Within PBEsol, a (010)-oriented surface of Ba3F3N (P2_1/m) (8.0 Å film) is found to have a calculated bandgap of 0.95 eV.